{"compound": "Ta5Ge3", "space_group": "I4/mcm", "method": "DFT-r2SCAN", "volume [A^3/atom]": 16.5}
{"compound": "cubic Laves phase Fe₂Yb", "method": "DFT-r2SCAN", "volume [A^3/atom]": 16.6}
{"compound": "Na2PbMnBr8", "space_group": "P2/m", "method": "r²SCAN+U+rVV10", "volume [A^3/atom]": 29.5}
{"compound": "LiPF", "space_group": "P3̄m1, no. 164", "method": "r²SCAN+rVV10", "volume [A^3/atom]": 13.8}